Compound, Symmetry, Functional, Mean separation ⟨d⟩ between copper and its 13 closest neighbors [Å]
V3CuAg, #63, DFT-r2SCAN, 2.795